With DFT-r2SCAN, we obtain for rhombohedral Ba9Y2Si6O24 (R-3) an electronic permittivity of 3.26, an ionic permittivity of 17.0, a refractive index of 1.80, a birefringence of 0.024, a reflectance below the gap of 0.082 and an electronic polarisability of 66.3 Å³ per formula unit.

With r2SCAN+U and HSE06, we obtain for CaFeO2 (P-421m) an electronic permittivity of 4.43, an ionic permittivity of 8.12, a refractive index of 2.10, a birefringence of 0.081, a reflectance below the gap of 0.127 and an electronic polarisability of 6.53 Å³ per formula unit.

Calculations on orthorhombic perovskite GdGaO3 with DFT-HSE06 yield an electronic permittivity of 4.17, a refractive index of 2.04, a birefringence of 0.028, a reflectance below the gap of 0.117 and an electronic polarisability of 6.88 Å³ per formula unit.

Calculations on Li10PbSi2O10 (C2/m) with DFT-HSE06 yield an electronic permittivity of 2.98, a refractive index of 1.73, a birefringence of 0.057, a reflectance below the gap of 0.071 and an electronic polarisability of 21.5 Å³ per formula unit.

With PBEsol+U, we obtain for tetragonal RuAsO4 (I41md) an electronic permittivity of 8.54, an ionic permittivity of 12.8, a refractive index of 2.92, a birefringence of 0.163, a reflectance below the gap of 0.240 and an electronic polarisability of 10.3 Å³ per formula unit.

With DFT-r2SCAN, we obtain for hexagonal KCuSe (P63/mmc) an electronic permittivity of 6.57, an ionic permittivity of 2.98, a refractive index of 2.56, a birefringence of 0.896, a reflectance below the gap of 0.192 and an electronic polarisability of 11.2 Å³ per formula unit.

Calculations on monoclinic BaAg2GeF8 (P2/m) with DFT-r2SCAN yield an electronic permittivity of 2.46, an ionic permittivity of 5.78, a refractive index of 1.57, a birefringence of 0.025, a reflectance below the gap of 0.049 and an electronic polarisability of 14.4 Å³ per formula unit.

Calculations on monoclinic AgO (P21/c) with DFT-r2SCAN yield an electronic permittivity of 19.6, an ionic permittivity of 4.07, a refractive index of 4.43, a birefringence of 2.189, a reflectance below the gap of 0.399 and an electronic polarisability of 5.56 Å³ per formula unit.

With DFT-r2SCAN, we obtain for trigonal PbBAsO5 (P31) an electronic permittivity of 3.70, an ionic permittivity of 13.9, a refractive index of 1.92, a birefringence of 0.049, a reflectance below the gap of 0.100 and an electronic polarisability of 11.6 Å³ per formula unit.

With DFT-HSE06, we obtain for SrRhTeO6 (P-31c) an electronic permittivity of 4.10, a refractive index of 2.03, a birefringence of 0.414, a reflectance below the gap of 0.115 and an electronic polarisability of 15.4 Å³ per formula unit.

Calculations on K2NiF4-type Ba2ZrS4 with r2SCAN and r2SCAN+rVV10 yield an electronic permittivity of 6.43, an ionic permittivity of 30.2, a refractive index of 2.54, a birefringence of 0.136, a reflectance below the gap of 0.189 and an electronic polarisability of 29.8 Å³ per formula unit.

Calculations on orthorhombic Ba2SrTi3O9 (Cmm2) with DFT-HSE06 yield an electronic permittivity of 5.01, a refractive index of 2.24, a birefringence of 0.082, a reflectance below the gap of 0.146 and an electronic polarisability of 25.8 Å³ per formula unit.

Calculations on orthorhombic RbGaCl4 (Pnma) with DFT-HSE06 yield an electronic permittivity of 2.52, a refractive index of 1.59, a birefringence of 0.007, a reflectance below the gap of 0.052 and an electronic polarisability of 14.2 Å³ per formula unit.

With DFT-HSE06, we obtain for SnSbBS4 (P21) an electronic permittivity of 6.87, a refractive index of 2.62, a birefringence of 0.519, a reflectance below the gap of 0.200 and an electronic polarisability of 25.9 Å³ per formula unit.

With r2SCAN and r2SCAN+rVV10, we obtain for In2AlAs3 (I-4m2) an electronic permittivity of 10.6, an ionic permittivity of 2.54, a refractive index of 3.25, a birefringence of 0.019, a reflectance below the gap of 0.280 and an electronic polarisability of 28.5 Å³ per formula unit.

With r2SCAN+U+rVV10 and HSE06, we obtain for monoclinic FeSn2(BO3)2 (C2/m) an electronic permittivity of 4.47, an ionic permittivity of 7.22, a refractive index of 2.12, a birefringence of 0.210, a reflectance below the gap of 0.128 and an electronic polarisability of 18.1 Å³ per formula unit.

With DFT-HSE06, we obtain for monoclinic Li2In2SiS6 (Cc) an electronic permittivity of 4.57, a refractive index of 2.14, a birefringence of 0.144, a reflectance below the gap of 0.131 and an electronic polarisability of 31.9 Å³ per formula unit.

Calculations on Bi4Te3Se3 (R3m) with r2SCAN and r2SCAN+rVV10 yield an electronic permittivity of 19.5, an ionic permittivity of 43.1, a refractive index of 4.41, a birefringence of 0.951, a reflectance below the gap of 0.398 and an electronic polarisability of 65.7 Å³ per formula unit.

With DFT-HSE06, we obtain for hexagonal NaSnN (P63mc) an electronic permittivity of 7.12, a refractive index of 2.67, a birefringence of 0.584, a reflectance below the gap of 0.207 and an electronic polarisability of 8.26 Å³ per formula unit.

With DFT-HSE06, we obtain for monoclinic NaGeNbO5 (P21/c) an electronic permittivity of 3.56, a refractive index of 1.89, a birefringence of 0.093, a reflectance below the gap of 0.094 and an electronic polarisability of 11.3 Å³ per formula unit.

As measured, CdS (P63mc) has a refractive index of 2.32 and a size of the birefringence of 0.018 (single crystal, at 650 nm). As measured, CdS (wurtzite, P63mc) has an electronic permittivity of 5.2 (averaged). Calculations on rhombohedral CdS (R3m) with r2SCAN and r2SCAN+rVV10 yield an electronic permittivity of 5.44, an ionic permittivity of 3.37, a refractive index of 2.33, a birefringence of 0.005, a reflectance below the gap of 0.160 and an electronic polarisability of 7.13 Å³ per formula unit.

When K2SnCl6 (Fm-3m) is measured, the refractive index is 1.6517 (single crystal, at 656.3 nm). Calculations on monoclinic K2SnCl6 with DFT-HSE06 yield an electronic permittivity of 2.76, a refractive index of 1.66, a birefringence of 0.002, a reflectance below the gap of 0.062 and an electronic polarisability of 21.5 Å³ per formula unit.

Calculations on LiSm2IrO6 (P21/c) with DFT-HSE06 yield an electronic permittivity of 5.19, a refractive index of 2.28, a birefringence of 0.153, a reflectance below the gap of 0.152 and an electronic polarisability of 16.3 Å³ per formula unit.

Calculations on triclinic Ag(AsF6)2 (P-1) with r2SCAN+rVV10 and HSE06 yield an electronic permittivity of 2.27, an ionic permittivity of 2.28, a refractive index of 1.51, a birefringence of 0.116, a reflectance below the gap of 0.041 and an electronic polarisability of 13.5 Å³ per formula unit.

Calculations on Mg2ZnP2 (P3m1) with DFT-r2SCAN yield an electronic permittivity of 9.30, an ionic permittivity of 14.4, a refractive index of 3.05, a birefringence of 0.073, a reflectance below the gap of 0.256 and an electronic polarisability of 16.0 Å³ per formula unit.

Calculations on DyAl3(BO3)4 (R32) with DFT-r2SCAN yield an electronic permittivity of 3.08, an ionic permittivity of 7.16, a refractive index of 1.76, a birefringence of 0.073, a reflectance below the gap of 0.075 and an electronic polarisability of 17.6 Å³ per formula unit.

With r2SCAN and PBEsol+U, we obtain for tetragonal Cu2InO4 (I41/a) an electronic permittivity of 11.0, an ionic permittivity of 6.36, a refractive index of 3.32, a birefringence of 0.766, a reflectance below the gap of 0.288 and an electronic polarisability of 13.3 Å³ per formula unit.

With r2SCAN and r2SCAN+rVV10, we obtain for orthorhombic Rb2LiVS4 (Fddd) an electronic permittivity of 3.76, an ionic permittivity of 2.71, a refractive index of 1.94, a birefringence of 0.137, a reflectance below the gap of 0.102 and an electronic polarisability of 24.8 Å³ per formula unit.

Calculations on orthorhombic Nd2TiO5 (Pnma) with DFT-HSE06 yield an electronic permittivity of 3.90, a refractive index of 1.98, a birefringence of 0.021, a reflectance below the gap of 0.108 and an electronic polarisability of 13.9 Å³ per formula unit.

In the lab, PbZnVO4(OH) (Pnma) shows a size of the birefringence of 0.165 (descloizite). Calculations on descloizite (PbZnVO4(OH)) with DFT-HSE06 yield an electronic permittivity of 4.31, a refractive index of 2.08, a birefringence of 0.077, a reflectance below the gap of 0.122 and an electronic polarisability of 13.5 Å³ per formula unit.

Calculations on tetragonal Ba2ZrSe2S2 (I4/mmm) with r2SCAN and r2SCAN+rVV10 yield an electronic permittivity of 6.99, an ionic permittivity of 24.1, a refractive index of 2.64, a birefringence of 0.088, a reflectance below the gap of 0.204 and an electronic polarisability of 32.2 Å³ per formula unit.

Calculations on orthorhombic HgGeSe (Pmn21) with r2SCAN and r2SCAN+rVV10 yield an electronic permittivity of 13.6, an ionic permittivity of 5.32, a refractive index of 3.69, a birefringence of 0.321, a reflectance below the gap of 0.329 and an electronic polarisability of 15.2 Å³ per formula unit.